Computed values

tetragonal Ba2 N2 Zn1 [I4/mmm, no. 139], (101)-oriented surface, Ba-terminated, with N beneath by DFT-r2SCAN (remark: The ionisation energy lies outside the usual range, so it may be wrong) → tensile surface stress averaged over directions 0.8 N/m
triclinic Bi3 O7 Ta1 [P-1, no. 2], Bi_i center by r2SCAN with HSE06 band edges (remark: further charges may be stable) → transition level above valence band (+3/+1) 2.47 eV, transition level below conduction band (+3/+1) 1.26 eV, transition level above valence band (+1/-1) 2.70 eV, transition level below conduction band (+1/-1) 1.03 eV
alpha′-digallium trisulfide [Cc, no. 9], Ga_i center by r2SCAN with HSE06 band edges (remark: further charges may be stable) → transition level above valence band (+3/+1) 1.39 eV, transition level below conduction band (+3/+1) 1.55 eV, transition level above valence band (+1/0) 2.25 eV, transition level below conduction band (+1/0) 0.70 eV, transition level above valence band (0/-1) 2.37 eV, transition level below conduction band (0/-1) 0.58 eV
tetragonal Ni1 Pd1 Ti4 [P4/mmm, no. 123], (100)-oriented surface, Ti2Ni-terminated, with Ti2Pd beneath and, on the other side, Ti2Pd-terminated, with Ti2Ni beneath by DFT-r2SCAN → mean surface energy 2.34 J/m², mean tensile surface stress averaged over directions 2.4 N/m
orthorhombic barium nickel tetrafluoride (BaNiF4) [Cmc2_1, no. 36], F diffusing interstitially, ion charge: -1, path: the easiest by HSE06 on a learned potential's paths → migration barrier 0.12 eV
delafossite AgRhO2, H_i center, at the defect's most favorable μ limit by r2SCAN with HSE06 band edges (remark: further charges may be stable) → formation energy with Fermi level in mid gap 2.19 eV
2H-tungsten(IV) selenide, Mo_W–N_Se by DFT-r2SCAN (remark: at or just beyond a band edge in HSE06) → transition level above valence band (+1/0) -0.10 eV
tetragonal As1 Cu1 Si1 Zr1 [P4/nmm, no. 129], Ba at infinite dilution by DFT-r2SCAN (remark: it replaces Zr; with a chemical potential of -2.41 eV for the replaced atom) → heat of solution from its element 1.33 eV
hexagonal GaTe [P63/mmc], Sb on Te's site, in the growth that favours it most by r2SCAN+rVV10 with HSE06 band edges → formation energy with Fermi level in mid gap 0.34 eV
Cu2CdSiS4 [Pmn21], F on S's site, site 4b at 0.22 0.84 0.87 by r2SCAN with HSE06 band edges → unpaired electrons (charge +1) 0.00, unpaired electrons (charge 0) 1, unpaired electrons (charge -1) 0.00
rhombohedral S1 Se1 Ti1 [R3m, no. 160] by r2SCAN+rVV10 → layer step in vacuum level 0.02 eV, layer thickness between outermost nuclei 2.92 Å, layer strain when freed 0.0 %, layer spacing in the crystal 6.12 Å, shortest contact between layers 3.77 Å
monoclinic Bi2 Ca1 O4 [C2/c, no. 15], Ca_Bi center, frac. coords [0.08, 0.26, 0.99], Wyckoff symbol 8f by DFT-HSE06 → transition level above valence band (+1/-1) 0.96 eV, transition level below conduction band (+1/-1) 2.71 eV
monoclinic ordered Zr0.5Ti0.5O2 [P2/c, no. 13], V_Ti center, at the defect's most favorable μ limit by r2SCAN with HSE06 band edges → formation energy with Fermi level at valence band top (charge +4) 1.47 eV, formation energy with Fermi level at valence band top (charge +3) 2.49 eV, formation energy with Fermi level at valence band top (charge +1) 4.28 eV, formation energy with Fermi level at valence band top (charge 0) 5.65 eV, formation energy with Fermi level at valence band top (charge -1) 8.02 eV, formation energy with Fermi level at valence band top (charge -2) 10.12 eV
rhombohedral Ba3 Ir1 O9 Ru2 [R-3m, no. 166], (10-11)-oriented surface, BaO-terminated, with Ba beneath by DFT-r2SCAN → work function 2.40 eV
rhombohedral Pt1 Te1 [R-3m, no. 166], neutral V_Pt center, Pt-rich growth conditions by r2SCAN+rVV10 → unrelaxed formation energy 2.39 eV, change of net moment 0.0 μB
rhombohedral ordered Ga0.5Al0.5As0.5P0.5 [R3m, no. 160], neutral V_As center, As-rich growth conditions by DFT-r2SCAN → unrelaxed formation energy 4.55 eV, change of net moment 1 μB